Computed values

Q: What does HSE06 give for CaVSi2O6 (C2/c)?
A: The phonon mean free path at which the normalized cumulative κ<sub>L</sub> reaches 0.5 (BTE with HSE06, T = 300 K) is 18.2 nm and the four-phonon scattering fraction for heat-carrying phonons at 300 K (BTE, HSE06) is 12.2 %.

Q: What does rev-vdW-DF2 give for GeAsTe (C2/m, no. 12)?
A: The heat of formation is 0.03 eV/atom.

Task: estimate the Boltzmann equation in r²SCAN+U result for MnCuAg<sub>2</sub>O<sub>4</sub> (C2/m, no. 12) (temperature: 300, grain: 20) (remark: without scattering by spins).
Answer: orientation-averaged phonon thermal conductivity at T = 300 K from r²SCAN+U Boltzmann transport calculations 17.12 W m-1 K-1, minimum over directions of the lattice thermal conductivity κ<sub>l</sub> at 300 K from Boltzmann transport using r2SCAN with a Hubbard U correction 8.09 W m-1 K-1, r2SCAN+U Boltzmann-transport phonon thermal conductivity anisotropy factor (highest/lowest direction) at T = 300 K 2.86 and average lattice thermal conductivity at 300 K for a grain size of 20 nm (r2SCAN+U) 6.73 W m-1 K-1

Task: estimate the HSE06 result for YAlN2 (Pmc21).
Answer: calculated direct band gap 3.31 eV, calculated density 4.34 g/cm3 and energy above the lowest-energy combination of other phases 231 meV per atom

Task: estimate the HSE06 result for MgCu<sub>2</sub>SiTeSe<sub>3</sub> (Cm, no. 8).
Answer: calculated bandgap energy 1.79 eV

Task: estimate the r2SCAN result for MgCN<sub>2</sub> (R-3m, no. 166).
Answer: calculated density 2.47 g/cm3, energy above the lowest-energy combination of other phases -317 meV per atom and cohesive energy 5.48 eV/atom

Task: estimate the r2SCAN result for Fe<sub>4</sub>SrAs<sub>12</sub> (Im-3, no. 204) (remark: the magnetic order is undecided).
Answer: largest site-resolved magnetic moment 1.16 Bohr magnetons, μ_0M_s 0.00 T and unsigned degree of spin polarisation at E<sub>F</sub> 0.00 %

Task: estimate the strained cells' levels (r²SCAN, without spin-orbit coupling) result for Sn<sub>2</sub>Ni<sub>2</sub>NbSc (R3m, no. 160).
Answer: valence-band deformation potential 2.3 eV

Q: What does r2SCAN give for Al<sub>2</sub>MgGe<sub>2</sub> (P-3m1, no. 164)?
A: The cell volume per atom is 19.7 Å3/atom.

Q: What does HSE06 give for Sn<sub>3</sub>Mg<sub>2</sub>O<sub>8</sub> (P6<sub>3</sub>mc, no. 186)?
A: The calculated direct band gap is 3.96 eV.

Task: estimate the r2SCAN result for stannite CdCu<sub>2</sub>GeSe<sub>4</sub>.
Answer: cell volume per atom 23.1 Å3/atom

Q: What does r2SCAN give for YTmO<sub>3</sub> (C2, no. 5)?
A: The bulk modulus B<sub>0</sub> is 158 GPa.

Q: What does Boltzmann equation in r²SCAN+rVV10 give for Al<sub>4</sub>GaSb<sub>5</sub> (Imm2, no. 44)?
A: The coherence fraction κ<sub>C</sub>/(κ<sub>P</sub> + κ<sub>C</sub>) at 300 K from r2SCAN BTE calculations is 0.46 %, the max-to-min anisotropy ratio of the phonon thermal conductivity at 300 K from r²SCAN BTE calculations is 1.28, the lattice thermal conductivity along the least conductive direction at 300 K (BTE, r2SCAN) is 32.62 W m-1 K-1, the r2SCAN+vdW average phonon linewidth-to-frequency ratio at 300 K is 0.3 % and the Tr(κ<sub>L</sub>)/3 at 300 K from DFT (r2SCAN) and the Boltzmann transport equation is 37.02 W m-1 K-1.

Task: estimate the optB86b-vdW result for ZnSnSbP (Cc).
Answer: cell volume per atom 26.9 Å3/atom

Task: estimate the HSE06 result for Mg<sub>5</sub>Ca<sub>3</sub>Si<sub>8</sub>O<sub>24</sub> (P1, no. 1).
Answer: heat of formation -3.01 eV/atom

Task: estimate the r²SCAN+rVV10 result for the (110) surface of TiTe<sub>4</sub> (P4/mcc, no. 124).
Answer: surface energy 0.30 J/m^2